formula	symmetry	case	method	remark	result
BaCuZn2	R-3m	-	PBEsol	-	shear modulus 14 GPa; Young's modulus 37 GPa
YTe3 (yttrium tritelluride)	P2_1/m, no. 11	wavelength: 795, thickness: 10	r2SCAN+rVV10, for the best-conducting or the mean polarisation	above a zero of ε1 at 1.82 eV that is too damped to count	energy of the lowest plasmon for the best-conducting or the mean polarisation 16.42 eV